First-principles data

AM05 run on Ba2Ag, (100)-oriented film, about 12 Å thick finished: work function = 1.3 eV
vdW-DF3-opt1 run on Heusler TiCu2Al, niobium atom occupying a copper lattice site (Nb_Cu), 1 in 16 finished: electronic density of states near the Fermi level (within about 0.4 eV) = 0.505 states/eV per atom
rev-vdW-DF2 run on ZrSnS2Te2 in P-3m1, trigonal, neutral interstitial hydrogen (H_i), 24-atom cell, from the pure elements finished: energy of formation = 0.5 eV
HISS run on ZrTa3Nb4 in P4/mmm, tetragonal finished: electronic density of states near the Fermi level (within about 0.4 eV) = 1.177 states/eV per atom
HISS run on BaSr2MoN4 in Pmn21, P substituting for N (site 1 of 3), 1 in 16 finished: calculated widest DOS gap near the Fermi level EF = 3.064 eV, calculated HOMO-LUMO energy gap ΔEHL = 3.064 eV
DFT (r2SCAN) run on Pd6AuCu2Sn3 in Pmmm finished: electronic density of states near the Fermi level (within about 0.4 eV) = 0.406 states/eV per atom
optB86b-vdW run on SnPt2S2Se4 in C2/m, sheet, 1 layer (remark: doubtful: it includes the strain energy of another functional's geometry) finished: formation energy = -0.3 eV per atom
hybrid DFT (HSE06) run on LaRuIn in P-62m, hexagonal, (10-10) surface, 6.4 Å film finished: calculated energy gap = 0.0 eV